Calculated properties

HCOOH* dissociation to COOH* + H* on F/Ru(0001) with 11.8 F atoms/nm², supercell area of 1.02 nm²; harmonic transition-state theory on optB88-vdW//rev-vdW-DF2 (remark: the same calculation in rev-vdW-DF2 missed its lab check on clean surfaces' barriers; any barrier to entering the layer is left out); log10 of the reactive sticking probability at 300 °C, assuming no blocking by the layer -7.2
*MoCl4 → *MoCl3 + *Cl on CH3*-precovered Mo(321), 7.2 CH3* nm⁻², supercell area of 1.11 nm²; harmonic transition-state theory on RPBE//rev-vdW-DF2 (remark: the saddle has no imaginary mode on a rigid slab; the layer rearranges into a higher form than its reference, and a lower one may exist; the search may have missed a lower arrangement of the layer; may be too fast, as any rise to the separated fragments isn't counted); log10 of the reactive sticking probability at 300 °C, assuming no blocking by the layer -9.0